Simulation summary

diamond (C), Mg-N pair (Mg_C–N_C), charge 0, spin 1/2, about Cs symmetry by r2SCAN on HSE06 geometries → net spin magnetization summed over all C sites 0.94 electrons, net spin magnetization summed over all Mg sites 0.06 electrons, net spin magnetization summed over all N sites 0.00 electrons
4H-SiC, vanadium atom occupying a Si lattice site paired with a vacant Si site, 4H polytype, charge -2, spin 1/2, on the hexagonal site of Si and the quasi-cubic site of Si, about C1 symmetry by PBEsol on HSE06 geometries (remark: the ground state is unsure) → net spin magnetization summed over all C sites 0.94 electrons, net spin magnetization summed over all Si sites 0.07 electrons, net spin magnetization summed over all V sites -0.01 electrons
monoclinic ZrO2 in P21/c, C on O's site next to Ti on Zr's site, charge -1, spin 1/2, on the O site with 4 Zr at a mean 2.21 Å, about C1 symmetry by DD-PBE0 on HSE06 geometries (remark: this charge is never the stable one) → net spin magnetization summed over all C sites 0.70 electrons, net spin magnetization summed over all O sites 0.20 electrons, net spin magnetization summed over all Ti sites -0.03 electrons, net spin magnetization summed over all Zr sites 0.13 electrons